DFT results

Compound & Symmetry & Method & Plasma frequency [eV] & Rms Fermi velocity [×10⁵ m/s] & Resistivity times mean free path [×10⁻¹⁶ Ω m²] & Lowest plasma frequency [eV] & Highest plasma frequency [eV] & Resistivity times mean free path along best axis [×10⁻¹⁶ Ω m²] \\
\hline
Sc-Mo-Ru compound Sc₃MoRu₄ & R3̄m & r²SCAN & 4.46 & 6.33 & 16.5 & 4.43 & 4.54 & 16.4 \\
lanthanum nickel hafnium nitride LaNiHf₂N₄ & Cmcm & r²SCAN & 2.02 & 2.88 & 37.3 & 1.17 & 2.41 & 26.2 \\
ordered Mg₀.₅Zn₀.₅Ag₃ & P4/mmm & r²SCAN & 7.97 & 12.4 & 9.96 & 7.94 & 8.04 & 9.87 \\
Sr-Y-Zn compound Sr₄YZn₅ & P4/mmm & r²SCAN & 4.14 & 5.09 & 16.0 & 3.26 & 4.52 & 13.4 \\